Simulation summary

Ir2BiAsS2 (P21)
functional: DFT-HSE06
average bond length from Bi to its 4 closest atoms: 2.598 Å
average bond length from As to its 4 closest atoms: 2.457 Å

BaBi2O4 (C2/m)
functional: rev-vdW-DF2
average bond length from Bi to its 4 closest atoms: 2.223 Å